First-principles data

Q: What does r²SCAN+rVV10 give for K3SnIrCl8 [Pmn21]?
A: The energy separation ΔE to the next valence band is 0.00 eV.

Task: estimate the r2SCAN result for ordered Hf0.5Zr0.5GeO4 [I-4m2].
Answer: energy separation ΔE to the next valence band 0.07 eV

Q: What does r²SCAN+rVV10 give for C7H8Br2 [P-1]?
A: The energy separation ΔE to the next valence band is 0.04 eV.

Task: estimate the r2SCAN result for Tb3Si2O6Cl5 [C2/m].
Answer: energy separation ΔE to the next valence band 0.01 eV

Q: What does r2SCAN give for K4SnAs2F14 [P-1]?
A: The energy separation ΔE to the next valence band is 0.11 eV.

Task: estimate the r²SCAN+rVV10 result for Li2GeBr4 [Fdd2].
Answer: energy separation ΔE to the next valence band 0.75 eV

Task: estimate the r2SCAN result for PaMnH6 [R-3m].
Answer: energy separation ΔE to the next valence band 0.32 eV

Task: estimate the r2SCAN result for ordered Rb0.5Li0.5DyO2 [Cmcm].
Answer: energy separation ΔE to the next valence band 0.00 eV

Q: What does r²SCAN+rVV10 give for C11H17NO4 [Cc]?
A: The energy separation ΔE to the next valence band is 0.00 eV.

Q: What does r2SCAN give for KGaH3BP2O10 [C2/c]?
A: The energy separation ΔE to the next valence band is 0.00 eV.

Q: What does r²SCAN+rVV10 give for RbTlRe2O8 [P-3m1]?
A: The energy separation ΔE to the next valence band is 0.80 eV.

Q: What does r2SCAN give for AgSc(SeO3)2 [Pnma]?
A: The energy separation ΔE to the next valence band is 0.00 eV.

Task: estimate the r2SCAN result for RbPbPO4 [P21/m].
Answer: energy separation ΔE to the next valence band 0.00 eV

Q: What does r²SCAN+rVV10 give for CsAlTe2 [C2/c]?
A: The energy separation ΔE to the next valence band is 0.30 eV.

Task: estimate the r²SCAN+rVV10 result for Cs4AuI3 [Cmmm].
Answer: energy separation ΔE to the next valence band 0.43 eV

Q: What does r²SCAN+rVV10 give for C32H30Ag2N4O8 [P-1]?
A: The energy separation ΔE to the next valence band is 0.22 eV.

Task: estimate the r²SCAN+rVV10 result for ZnPdBr6 [C2/m].
Answer: energy separation ΔE to the next valence band 0.10 eV

Q: What does r²SCAN+rVV10 give for K5H3Br2 [C2/m]?
A: The energy separation ΔE to the next valence band is 0.11 eV.

Task: estimate the r²SCAN+rVV10 result for Tl4HgCl4 [I4/m].
Answer: energy separation ΔE to the next valence band 0.85 eV

Q: What does r2SCAN give for PbTbCuSe3 [Pnma]?
A: The energy separation ΔE to the next valence band is 0.00 eV.

Q: What does r²SCAN+rVV10 give for Sr2HgAs2 [Cmc21]?
A: The energy separation ΔE to the next valence band is 0.12 eV.

Q: What does r²SCAN+rVV10 give for BaSb2Se4 [P21/c]?
A: The energy separation ΔE to the next valence band is 0.00 eV.

Task: estimate the r2SCAN result for Li2PdSe2 [Cmc21].
Answer: energy separation ΔE to the next valence band 0.09 eV

Task: estimate the r2SCAN result for La2Cr3O12 [Fddd].
Answer: energy separation ΔE to the next valence band 0.00 eV

Task: estimate the r²SCAN+rVV10 result for C7H5O2Cl (chlorobenzoic acid) [P21].
Answer: energy separation ΔE to the next valence band 0.00 eV

Task: estimate the r²SCAN+rVV10 result for ordered Mg0.5Cd0.5Te [Amm2].
Answer: energy separation ΔE to the next valence band 0.02 eV

Task: estimate the r2SCAN result for RbBiZnF6 [P-31c].
Answer: energy separation ΔE to the next valence band 0.00 eV

Task: estimate the r2SCAN result for Li3GaRh2O6 [C2/m].
Answer: energy separation ΔE to the next valence band 0.02 eV

Q: What does r²SCAN+rVV10 give for KNaZrCl6 [P-31c]?
A: The energy separation ΔE to the next valence band is 0.00 eV.

Task: estimate the r2SCAN result for YP3O9 (yttrium metaphosphate) [P21/m].
Answer: energy separation ΔE to the next valence band 0.00 eV

Task: estimate the r2SCAN result for Ba3Sb2O6 [P-1].
Answer: energy separation ΔE to the next valence band 0.19 eV

Task: estimate the r²SCAN+rVV10 result for K2CeMgSe4 [P2/m].
Answer: energy separation ΔE to the next valence band 0.09 eV